alpha-cristobalite SiO2 (101) surface carrying 4.9 × 10¹⁴ single silanols/cm², gain peak (mostly the rock of CH3 bonded to N; the lower in wavenumber of 2 such) in the infrared difference spectrum (after less before, reacting groups only, field normal to the surface, 20 cm-1 line width) of the step O-H* + SiMe2(NMe2)2 → O-SiMe(NMe2)2* + CH4, 1.6 nm² surface cell by r²SCAN+rVV10 (remark: not checked against measurements; the product may have lower forms) → height-matched single-line IR intensity gained per simulation cell 12 km/mol
clean Si(111)-2×2 with adatoms, gain peak (mostly the Si-H stretch of SiH bonded to four Si) in the infrared difference spectrum (after less before, reacting groups only, field normal to the surface, 20 cm-1 line width) of the step Si2H6(g) → Si2H5* + H* (at an adatom and the nearest rest atom (bare Si and bare Si)), 1.5 nm² cell by r²SCAN+rVV10 (remark: not checked against measurements; this method's intensities are noisy on Si and Ge, and weak ones by twofold or more; the product may have lower forms) → height-matched single-line IR intensity gained per simulation cell 47 km/mol